Simulation summary

PBEsol at r²SCAN's lattice gives a carbon-for-silicon substitution complexed with the nitrogen vacancy (C_Si–V_N) in β-N4Si3 (C1-symmetric defect with net charge -2) (remark: further local modes may be missing) a mean C–N distance (defect C to 2 N neighbours) of 1.450 Å.